{"compound": "SrTiO3 (110)/Mg2Sn (110) stack", "method": "r²SCAN+rVV10", "separation work [J/m2]": 1.51, "closest atomic contact across the interface [angstrom]": 1.94, "interface dipole [eV]": -0.198}
{"compound": "Ru (0001)/KBr (100) stack", "method": "r²SCAN+rVV10", "closest atomic contact across the interface [angstrom]": 2.84, "interface dipole [eV]": 2.33}
{"compound": "Fm-3m Au(100) on Pm-3m ThRh3(100), fit 2", "method": "r²SCAN+rVV10", "closest atomic contact across the interface [angstrom]": 2.79, "ΔΦ (Au relative to ThRh3) [eV]": 0.360}
{"compound": "tetragonal BaTiO3 (100) with a RbF (100) overlayer", "method": "r²SCAN+rVV10 with HSE06 band edges", "valence band offset of RbF with respect to BaTiO3 [eV]": -2.60, "conduction band offset of RbF with respect to BaTiO3 [eV]": 1.86}
{"compound": "Cd (0001)/CuPN2 (100) interface", "method": "r²SCAN+rVV10 with HSE06 band edges", "remark": "this method failed a lab check: a barrier's change between two metals on one substrate", "n-type SBH [eV]": 2.12, "p-type SBH [eV]": 1.17}
{"compound": "InSbS3 (001) with an AlN (10-10) overlayer", "method": "r²SCAN+rVV10 with HSE06 band edges", "valence band offset of AlN with respect to InSbS3 [eV]": -0.557, "conduction band offset of AlN with respect to InSbS3 [eV]": 2.94}
{"compound": "Cu2ZnSnSe4 (100)/SrTiO3 (100) stack", "method": "r²SCAN+rVV10", "separation work [J/m2]": 0.341, "closest atomic contact across the interface [angstrom]": 2.82, "interface dipole [eV]": -0.785}
{"compound": "MoTe2/In2Se3-oct heterobilayer", "method": "r²SCAN+rVV10", "remark": "unreliable, as it has next to no gap", "binding energy between the layers [meV Å⁻²]": 15.7, "van der Waals gap [angstrom]": 3.66, "interface dipole [eV]": -0.559}
{"compound": "ZrH2 (101)/Hf3Ge2 (110) stack, coincidence cell 3", "method": "r²SCAN+rVV10", "separation work [J/m2]": 2.58, "closest atomic contact across the interface [angstrom]": 2.00, "ΔΦ (ZrH2 relative to Hf3Ge2) [eV]": -0.421}
{"compound": "Na (100)/NdSb (100) stack", "method": "r²SCAN+rVV10", "separation work [J/m2]": 0.617, "closest atomic contact across the interface [angstrom]": 3.07, "ΔΦ (Na relative to NdSb) [eV]": -1.27}
{"compound": "CoAl (110)/GaS (0001) stack", "method": "r²SCAN+rVV10", "remark": "this method failed a lab check: work of separation", "separation work [J/m2]": 0.584}
{"compound": "AlSb0.625P0.375/In0.875Ga0.125P0.4375Sb0.5625 (substrate: GaSb(001))", "method": "HSE06 + spin-orbit coupling", "conduction band offset of In0.875Ga0.125P0.4375Sb0.5625 with respect to AlSb0.625P0.375 [eV]": -0.387, "valence band offset of AlSb0.625P0.375 with respect to In0.875Ga0.125P0.4375Sb0.5625 [eV]": -0.295, "theoretical energy gap of AlSb0.625P0.375 [eV]": 1.12, "theoretical energy gap of In0.875Ga0.125P0.4375Sb0.5625 [eV]": 0.439}